First-principles data

Ga1 Ni2 O4 (Fd-3m) by r2SCAN+U → magnetic moment 0.43 μB/atom
Pd1 Si3 (I-4m2) by r2SCAN → magnetic moment 0.00 μB/atom
Br1 In3 Te4 (Cc) by r2SCAN+rVV10 → magnetic moment 0.00 μB/atom
La2WO5(O2) (P21/c) by r2SCAN+rVV10 → magnetic moment 0.00 μB/atom